DFT results

Crystal & Symmetry & System & Theory & Calculated band gap [eV] \\
\hline
Bi1 Gd2 N1 & P4/nmm & - & r²SCAN & 0.00 \\
Bi1 N2 U2 & I4/mmm & - & PBEsol & 0.00 \\
PS2 & C2 & - & r²SCAN0 & 3.77 \\
C$_8$H$_9$NSe & P$\bar{1}$ & biaxial ε$_∥$ = +0.75%, (001) plane & HSEsol & 2.83 \\
Cu1 F4 Ge1 & C2/c & under an applied pressure of 3 GPa & r²SCAN0 & 4.63 \\
carbon diselenide & Cmce & under an applied pressure of 0.5 GPa & HSE06+D3 & 2.93 \\
ScPt3Ge & P4mm & - & HISS & 0.00 \\
Cu1 Ga1 In1 Pt1 & F$\bar{4}$3m & - & HSE06 & 0.00 \\
ordered Y$_2$Hf$_{0.5}$Zr$_{1.5}$O$_7$ & R$\bar{3}$m & - & PBE0@PBE & 5.44 \\
Mn6C2O & P42/mnm & - & PBEsol+DMFT & 0.00 \\
Hf1 O14 Si3 Y4 & R$\bar{3}$m & - & PBE0 & 6.44 \\
α-magnesium sesquicarbide & - & - & HSE06 & 2.45 \\